Simulation summary

Q: What does HSE06 on r2SCAN+rVV10 geometries give for polar orthorhombic HfO2 (space group Pca2_1) with 6.25% of the cations replaced by Sc and 6.25% by Ta (cell and ions relaxed to zero stress, single Hf28Sc2Ta2O64 SQS cell) (remark: not checked against measurements)?
A: The computed band gap (counting any defect levels) is 5.40 eV.

Task: estimate the HSE06 on r2SCAN+rVV10 geometries result for Zn/Ti co-substituted wurtzite GaN with cation-site fractions of 25% Zn and 25% Ti (cell and ions relaxed to zero stress, single Ga24Zn12Ti12N48 SQS cell) (remark: this method missed its lab check).
Answer: computed band gap (counting any defect levels) 2.31 eV

Q: What does HSE06 on r2SCAN+rVV10 geometries give for Hf-alloyed BaTiO3 perovskite with 6 Hf on the Ti sublattice per 8 formula units (stress-free P4mm structure, one SQS configuration) (remark: not checked against measurements)?
A: The computed band gap is 4.42 eV.

Q: What does HSE06 on r2SCAN+rVV10 geometries give for Zn/Zr co-substituted wurtzite AlN with cation-site fractions of 4.17% Zn and 4.17% Zr (zero stress, single Al44Zn2Zr2N48 SQS, lowest-energy unconstrained switching path found, 48 f.u. reversed)?
A: The computed band gap (at the transition state) is 4.44 eV.

Q: What does HSE06 on r2SCAN+rVV10 geometries give for polar orthorhombic (Pca21) HfO2 with Al on 6.25% of the cation sites and compensating vacancies on 1.56% of the O sites (stress-free, one quasi-random Hf30Al2O63 cell, uniform polarization reversal with the polar and spacer layers swapping roles) (remark: another path to the same state is lower)?
A: The computed band gap (at the transition state) is 5.28 eV.

Task: estimate the DFT-HSE06 result for wurtzite AlN with Mg on 25% of the cation sites and Ta on 12.5% of the cation sites (stress-free, one quasi-random Al30Mg12Ta6N48 cell) (remark: this method missed its lab check).
Answer: computed band gap (counting any defect levels) 2.84 eV

Task: estimate the DFT-PBEsol result for P42/nmc ZrO2 with 6.25 cation% Ge layered plane by plane into adjacent cation planes normal to the polar phase's b-axis (variable-cell relaxation to zero stress, Zr30Ge2O64 supercell) (remark: not checked against measurements).
Answer: computed band gap (counting any defect levels) 4.09 eV

Task: estimate the DFT (LDA) result for monoclinic P21/c ZrO2 with 3.12% cation-site Ba doping and 1.56% of O sites vacant for charge compensation (lattice-matched to the polar phase's (111) plane under +1% biaxial strain, own minimum-energy orientation, cation disorder from a single Zr31BaO63 SQS) (remark: not checked against measurements).
Answer: computed band gap (counting any defect levels) 3.69 eV

Q: What does r2SCAN+rVV10 give for the 180° domain wall on (11-20) in wurtzite AlP (the armchair inversion boundary, at +3% biaxial strain across the polar axis) (remark: not checked against measurements; small changes of the gap are unreliable)?
A: The computed band gap (of a single domain, on the supercell's k-mesh) is 2.21 eV, the computed band gap (with the walls, on the supercell's k-mesh) is 2.12 eV, the ΔE_v (relative to single domain) is 0.07 eV and the conduction band minimum relative to that of a single domain is -0.02 eV.

Task: estimate the HSE06 on r2SCAN+rVV10 geometries result for Al0.67Sc0.33N in the flat-layer P6_3/mmc-type hexagonal structure (planarity imposed), 8.33% of cation sites occupied by Y (epitaxial constraint: wurtzite-phase (0001), biaxial strain -1%, single quasirandom configuration, Al28Sc16Y4N48) (remark: this method missed its lab check).
Answer: computed band gap (counting any defect levels) 2.20 eV

Task: estimate the HSE06 on r2SCAN+rVV10 geometries result for the polar Pca2₁ phase of ZrO2 with 6.25 cat.% Ga and compensating vacancies on 1.56% of O sites ((111) growth plane, +2% biaxial strain, disorder represented by a single quasi-random Zr30Ga2O63 supercell) (remark: not checked against measurements).
Answer: computed band gap (counting any defect levels) 5.09 eV

Q: What does HSE06 on r2SCAN+rVV10 geometries give for an (010)-oriented 180° domain boundary in polar orthorhombic HfO2, space group Pca2_1 (with the tetragonal pattern reversed and the polar layers shifted by half a cell, at -1% biaxial strain across the polar axis) (remark: not checked against measurements)?
A: The computed band gap (of a single domain, on the supercell's k-mesh) is 6.13 eV, the computed band gap (with the walls, on the supercell's k-mesh) is 5.27 eV, the ΔE_v (relative to single domain) is 0.56 eV and the conduction band minimum relative to that of a single domain is -0.30 eV.

Q: What does HSE06 on r2SCAN+rVV10 geometries give for a 180° domain wall lying on (10-10) in R3c LiTaO3 (X wall, -1% biaxial strain in the (0001) plane) (remark: not checked against measurements)?
A: The computed band gap (of a single domain, on the supercell's k-mesh) is 5.46 eV, the computed band gap (with the walls, on the supercell's k-mesh) is 5.05 eV, the ΔE_v (relative to single domain) is 0.05 eV and the conduction band minimum relative to that of a single domain is -0.36 eV.

Q: What does HSE06 on r2SCAN+rVV10 geometries give for yttrium-doped tetragonal HfO2 (space group P42/nmc) with Y on 6.25% of its cation sites and compensating vacancies on 1.56% of its O sites (lattice-matched to the polar phase's (111) plane under -2% biaxial strain, own minimum-energy orientation, cation disorder from a single Hf30Y2O63 SQS) (remark: not checked against measurements; the tetragonal cell is distorted, and is tetragonal only on average)?
A: The computed band gap (counting any defect levels) is 6.06 eV.

Task: estimate the DFT (LDA) result for a bilayer of WSSe (S-W-Se from the bottom) on MoSSe (S-Mo-Se from the bottom) in AbA CaC stacking (atomic planes listed from the bottom, A/B/C for anions, layers strained to share one in-plane unit cell) (remark: not checked against measurements).
Answer: computed band gap 1.05 eV

Q: What does DFT-PBEsol give for tetragonal HfO2:Ti (P42/nmc, Ti at 18.8% of cations) (cell and ions relaxed to zero stress, single Hf26Ti6O64 SQS cell) (remark: not checked against measurements; the tetragonal cell is distorted, and is tetragonal only on average)?
A: The computed band gap (counting any defect levels) is 3.05 eV.